First-principles data

β′-Mg₉Si₅, interstitial Li atom (Liᵢ) by a hydrogen-like model (on r2SCAN's band mass) (remark: a hydrogen-like estimate) → defect's donor level, below the conduction-band bottom 0.00 eV, defect's deepest level, from the nearer band edge 0.00 eV
sulvanite NbCu₃Te₄ [P4̄3m], (311) facet by r²SCAN (remark: may be polar) → surface energy 0.54 J/m2
orthorhombic InAgTeSe [I2₁2₁2₁] by HSEsol → energy of formation -0.44 eV/atom
orthorhombic Ba₅Si₂N₆ [P2₁2₁2₁] by r²SCAN → energy of formation -1.09 eV/atom